First-principles data

- Co(0001) (clean surface), Cl atom (in AlCl; bonded to Al) of reacted AlCl3 (split into AlCl (on Co) and 2 × Cl (on Co)), adsorbed at a surface density of 1.19 × 10¹⁴ per cm²: r2SCAN ΔSCF on r2SCAN+rVV10 geometries (remark: not checked against measurements; other products may be lower) Cl 2p3/2 BE shift (after adding the work function of the surface without adsorbates, reference: Cl attached to Al in AlCl3 vapor) -2.47 eV, ΔBE_initial(Cl 2p3/2) vs. Cl bonded to Al in AlCl3(g), with Φ of the adsorbate-free surface added -0.26 eV, Cl 2p3/2 final-state shift (screening part only) vs. Al-bonded Cl in AlCl3(g), after adding the adsorbate-free surface work function -2.21 eV
- bare Rh(111), Cl atom (bonded to Si, and to Rh of the surface; one of 3 alike) of intact adsorbed SiCl4, coverage 1.01 per nm²: r2SCAN ΔSCF on r2SCAN+rVV10 geometries (remark: not checked against measurements; at best metastable, as a reacted form is lower) Cl 2p3/2 BE shift (after adding the work function of the surface without adsorbates, reference: Cl attached to Si in SiCl4 vapor) -1.08 eV, ΔBE_initial(Cl 2p3/2) vs. Cl bonded to Si in SiCl4(g), with Φ of the adsorbate-free surface added 1.37 eV, Cl 2p3/2 final-state shift (screening part only) vs. Si-bonded Cl in SiCl4(g), after adding the adsorbate-free surface work function -2.45 eV
- β-Si3N4(0001) surface with 6.0 NH2 and 6.0 NH groups per nm², Cl atom (in Cl2Hf; bonded to Hf; one of 2 alike) of the adsorbed product of the step N-H* + N-HfCl3* → (N)2HfCl2* + HCl (earlier: HfCl4 binds at N-H and loses Cl as HCl), adsorbed at a surface density of 0.67 × 10¹⁴ per cm²: r2SCAN ΔSCF on r2SCAN+rVV10 geometries (remark: not checked against measurements; the product may have lower forms) Cl 2p3/2 core-level shift with respect to Hf-bound Cl in gaseous HfCl4 -3.96 eV, initial-state Cl 2p3/2 chemical shift referenced to Hf-bonded Cl in the free HfCl4 molecule -2.96 eV, final-state contribution to the Cl 2p3/2 core-level shift relative to Cl bonded to Hf in gas-phase HfCl4 -1.00 eV
- clean (010)-oriented NiSi surface (Pnma convention, b shorter than a and c), Cl atom (in Cl3MoO; bonded to Mo, and to Ni of the surface; one of 2 alike) of reacted MoOCl4 (split into Cl3MoO (on Ni and Si) and Cl (on Si)), adsorbed at a surface density of 0.89 × 10¹⁴ per cm²: PBEsol ΔSCF on r2SCAN+rVV10 geometries (remark: not checked against measurements; the thin slab distorts; the surface is metastable, as it has a lower form; other products may be lower) Cl 2p3/2 BE shift (after adding the work function of the surface without adsorbates, reference: Cl attached to Mo in MoOCl4 vapor) -2.86 eV